a-SiO₂ (1.4 free OH nm⁻²), etch step (*O)3Si(OH) + HF(g) + HF(g) → (*O)2SiF(OH) + *OH + HF(g) (HF breaking the Si-O back bond, with a second HF as the proton's relay), Si site with initial Si-O bond lengths of 1.62, 1.63, 1.65 and 1.66 Å, cleavage of the 1.66 Å bond, 1.45 nm² surface cell
functional: r2SCAN+rVV10
remark: one patch of a glass that a learned potential made; one site of one small amorphous model; the surface is metastable, as it has a lower form
highest occupied level of the slab (after the step, with any gaseous product gone, relative to vacuum): -7.78 eV
lowest unoccupied level of the slab (after the step, with any gaseous product gone, relative to vacuum): -1.73 eV
change in the cell's outward dipole (after the step, with any gaseous product gone, from the surface before the step): 0.23 e Å

H-Si(111) surface, reaction SiCl4(g) + H* → SiCl3* + HCl(g) (exchange with a surface group; the two bonds swap partners) at a surface Si atom, computational cell spanning 1.15 nm^2
functional: r2SCAN+rVV10
remark: its k-points omit Γ, so the gap may be too wide
highest occupied level of the slab (before the step, relative to vacuum): -5.00 eV
lowest unoccupied level of the slab (before the step, relative to vacuum): -3.74 eV
highest occupied level of the slab (after the step, with any gaseous product gone, relative to vacuum): -5.32 eV